r2SCAN-D4//ωB97X-D3(BJ) gives the gas-phase conversion of Ga(C2H5)I2 to GaI3 via protonolysis by HI with release of C2H6 (remark: the same calculation in ωB97M-V missed its lab check on activation energies) a Δ‡H at 298 K (singlet PES, referenced to separated reactants) of 29.0 kJ/mol.
DFT (r2SCAN) gives interphase-boundary diffusion of Th along coincidence-matched Ir(111)/Ta-terminated WC-prototype TaN(0001) (periodic interface cell with 16:13 surface cells, 13.9° between the lattices, TaN strain 2.7% × 2.7%) (remark: this method missed its lab check; an idealized interface) a substitutional Th energy relative to the most stable Th site there of 0.01 eV and a substitutional thorium–iridium vacancy pair energy relative to the most stable thorium state there of 0.00 eV.
DFT (r2SCAN) predicts that wurtzite GaN with Ca on 8.33% of the cation sites and Hf on 8.33% of the cation sites ((0001) film at 0% biaxial strain, one quasi-random Ga40Ca4Hf4N48 cell, lowest unconstrained path found for polarization reversal in 48 formula units) (remark: not checked against measurements) has a polarisation switching barrier of 89.6 meV per formula unit.
DFT (r2SCAN) gives a Si dangling bond (backed by three Si) with Sb in place of the Si near the interface of SiO2 on Si0.75Ge0.25(001) strained to Si (located in Si0.75Ge0.25, interface 2 at a distance of 0.8 Å) (remark: one site in one model; shallow levels aren't counted) a charge state stable throughout the band gap of Si0.75Ge0.25 of 0.00 e.
r2SCAN+rVV10 + harmonic transition-state theory on rescaled rev-vdW-DF2 geometries and vibrations predicts that out-diffusion of carbon at the stepped (10-15) surface of ruthenium (1.0 × 10¹⁴ C atoms/cm², migration from the most favorable site 2.15–4.3 Å deep to the most favorable one no deeper than 2.15 Å) (remark: the same calculation in rev-vdW-DF2 missed its lab check) has a base-10 logarithm of the rate constant in s⁻¹ at 200 °C of -4.0, a base-10 logarithm of the rate constant in s⁻¹ at 300 °C of -1.1 and a base-10 logarithm of the rate constant in s⁻¹ at 400 °C of 1.0.
RPBE predicts that an ordered alloy formed by replacing 1 out of every 16 Cu atoms with Y in copper (Cu) in Fm-3m, No. 225 (neutral Cu15Y cell of space group Im-3m, uniaxial tension along [110], other stress components relaxed) (remark: not checked against measurements; earlier instabilities weren't tested) has a theoretical tensile strength, taken at the first true-stress peak of 2.45 GPa, an engineering strain corresponding to the ideal tensile strength of 6.1 % and a Δσ_ideal/σ_ideal(pure host) of -44.8 %.
HSE06 on r2SCAN geometries gives a Ga atom (bonded to 4 O; 3.91 Å from the defect) at an O vacancy holding one H (charge -1; as H on metal; the missing O was bonded to 2 In and 2 Zn; nearest metals Zn at 1.8 Å, Zn at 2.0 Å, In at 2.1 Å, In at 2.6 Å and Zn at 3.8 Å) in amorphous InGaZnO4 (remark: such values missed their lab check; a learned potential made the glass; it may ionize in a larger cell; metals trap two of the electrons, and in HSE06 such forms are almost never as stable as charge +1) a ⁷¹Ga NMR quadrupolar coupling parameter C_Q of -12.5 MHz.
RPBE//r2SCAN+rVV10 predicts that the reaction HCl(g) → HCl(surface, split or whole) on HCl-dosed-and-adsorbed Ge(100)(2×1)-H (one H atop each dimer atom, 2.3 HCl taken up per nm²) (1.28 nm^2 surface supercell) (remark: r2SCAN+rVV10 missed its lab check on metals; a rebuilt layer, which a real surface needn't reach) has a mean differential reaction energy over the range from zero to this coverage of -0.14 eV and a coverage-averaged reaction energy, 1.6 nm⁻² → this coverage of 0.09 eV.
r2SCAN ΔSCF on r2SCAN+rVV10 geometries predicts that a surface Zn atom (bonded to 4 O; 1.2 Å below the adsorbate-free surface's top heavy atom; one of 3 alike) beside reacted B2H6 (rearranged) on hydroxyl-terminated wurtzite ZnO(0001) with bridging OH at a surface density of 5.6 nm⁻² (areal coverage of 0.92 per square nanometer) (remark: its lab check passed, but had no case like this; the slab has an unscreened polarization field; the slab's own field lowers the top's lines by roughly 0.2 eV against the substrate's; its calibration, in a metal, may not carry over; other products may be lower) has a Zn 2p3/2 core ionization energy (relative to the vacuum level of the surface with no adsorbate, calibrated using one experimental peak) of 1024.55 eV.
binary-encounter-Bethe (BEB) theory on G0W0 levels//ωB97X-D3(BJ) gives gaseous LuI3 (name: lutetium triiodide) (remark: not checked against measurements) a 70 eV total electron ionisation (EI) cross-section of 20.2 Å², a 100 eV total electron ionisation (EI) cross-section of 18.6 Å², a 200 eV total electron ionisation (EI) cross-section of 14.0 Å², a 500 eV total electron ionisation (EI) cross-section of 8.21 Å² and a 1000 eV total electron ionisation (EI) cross-section of 5.13 Å².
DD-RSH-CAM gives Si-site Sc (Sc_Si) in silicon carbodiimide nitride (Si2CN4) in Aea2, No. 41 (remark: less sure for a partly filled d or f shell; the carriers may be the host's own; a charge may not be stable; this method missed its lab check) a (+/0) thermodynamic transition level above the valence band edge of 0.94 eV and a (+/0) thermodynamic transition level below the conduction band edge of 6.52 eV.
r2SCAN+rVV10 gives diamond(111), with one H on each top C atom, after replacing 1.1 H per nm² by Cl (0.88 nm^2 surface supercell) (remark: this method missed its lab check on level shifts) a valence-band maximum (VBM) of the upper half-slab on the absolute vacuum scale of -4.27 eV and a local LUMO energy in the slab's upper half (vacuum level as zero) of -0.82 eV.
r2SCAN with semicore states predicts that an O atom (bonded to 3 Ga at 1.85 to 2.04 Å) in amorphous In-Ga oxide (In:Ga = 1:5) (defect-free, quenched sample 5) (remark: such values missed their lab check; a learned potential made the glass) has a C_Q(¹⁷O) of 5.69 MHz.
ωB97M-V without VV10//ωB97X-D3(BJ) gives gaseous Ni(OH)(hfac) (name: (hexafluoroacetylacetonato)(hydroxo)nickel) (remark: not checked against measurements) a static isotropic electronic polarizability α_iso of 15.5 Å³.
DFT (PBEsol) predicts that the band of the Si-O stretch of OH bonded to Si (mixed with the motion of the slab's own bonds; 4 modes per cell) at the reacting site after the step O-H* + SiMe3Cl → O-SiMe2Cl* + CH4 on α-cristobalite SiO2(101) surface with 4.9 single silanol groups per nm² (supercell cross-section 1.6 nm²) (remark: such values missed their lab check in r2SCAN+rVV10; the product may have lower forms) has an intensity-weighted band center in the harmonic approximation of 957 cm^-1.
optB88-vdW//rev-vdW-DF2 gives dissociation of adsorbed CH3NCH into CH3NC* and H* on Si-terminated Mo5Si3(110) (remark: the same calculation in rev-vdW-DF2 missed its lab check; the barrier may be too low, as DFT didn't follow the whole path; a much lower path may exist) a transition-state energy relative to the adsorbed reactant of 1.20 eV.
HISS gives As on Ga's site with added H near the interface of Al2O3 on cation-terminated In0.5Ga0.5As(001) (9.3 Å into the In0.5Ga0.5As from interface 2, the lower cation-terminated (001) face of In0.5Ga0.5As against Al2O3) (remark: one site in one model; shallow levels aren't counted; the passivant doesn't stay bonded at the defect) a charge state stable throughout the band gap of In0.5Ga0.5As of 1 e.
ωB97M-V/SMD//B3LYP-D4 predicts that the attack of HF2⁻(aq) that breaks the Ti–O bond of Ti(OSiH3)2(OH)-OSiH3 (a cluster representing titanium silicate) (pathway with the entering group first bound to the metal, at 1 M etchant with 3 more explicit waters) (remark: this method missed its lab check; rough, as its top isn't a saddle; the metal has fewer neighbors than in many solids, so may react far more easily than its film; the metal may hold too few waters; ωB97M-V's barriers on metals are below measured ones; forms with a further bridge, which can be much lower, were left out) has an activation free energy at 25 °C (largest rise from the reactants or any earlier minimum) of 45.3 kJ/mol and a log10 k (Eyring, per bond, k in s⁻¹, 25 °C, 1 M etchant) of 4.9.
optB86b-vdW on r2SCAN geometries gives Ru-site In (In_Ru) in RuTi in Pm-3m, No. 221 (remark: not checked against measurements) a solution energy of In relative to bulk In and bulk Ru of 2.22 eV.
r2SCAN+rVV10 predicts that wurtzite Zn0.67Mg0.33O with 4.17% of the anions replaced by Se (fully relaxed Zn32Mg16O46Se2 supercell, one special quasi-random structure) (remark: not checked against measurements) has a basal-plane static dielectric constant at fixed strain of 7.59 and a static k value along c at fixed strain of 8.77.
r2SCAN on HSE06 geometries predicts that Ga-site B complexed with Ga-site Mn (B_Ga–Mn_Ga) in hexagonal gallium mononitride (charge state -1, total spin 5/2, approximate point group C1) has a net unpaired spin on all boron atoms combined of 0.01 electrons, a net unpaired spin on all gallium atoms combined of 0.12 electrons, a net unpaired spin on all manganese atoms combined of 4.49 electrons and a net unpaired spin on all nitrogen atoms combined of 0.38 electrons.
HSE06 (relaxed in HSE06) gives one F atom replacing one O atom in amorphous In-Ga oxide (In:Ga atomic ratio 1:2) (O site, d(Ga–O) = 1.94, 1.97 Å and d(In–O) = 2.19 Å in the defect-free cell) (remark: a learned potential made the glass; not checked against measurements; one site in one model) an energy of the oxygen vacancy filling reaction with half a molecule of F2 (defect charge +2 unfilled and +1 filled, Fermi level at the conduction band minimum, negative if favoured) of -3.83 eV.
DFT (PBEsol) gives wurtzite GaN with Sr on 25% of the cation sites and Hf on 25% of the cation sites (stress-free, one quasi-random Ga24Sr12Hf12N48 cell, uniform polarization reversal through the layered hexagonal structure) (remark: not checked against measurements) a polarisation switching barrier of 173.5 meV per formula unit, a ΔE between final and initial polarization states, E_final − E_initial, with dopants kept on their original sites of -6.5 meV per formula unit and a half the switched polarization along c of 100.2 μC/cm².
hybrid DFT (HSE06) gives missing O atom with N added, near the boundary of amorphous HfO2 on amorphous In3GaZn2O8 (z = 0.5 Å into amorphous In3GaZn2O8, with z = 0 at interface 2) (remark: one site in one model; a metastable level; the glass itself may hold the carrier; the defect moves or rebonds away from this site; includes a wider rearrangement of the stack; this method missed its lab check) a (+5/+4) charge transition level above the a-In3GaZn2O8 VBM of 1.87 eV.